CuRuBr6 [C2/m] by r²SCAN+rVV10 → effective mass of electrons 1.80 mₑ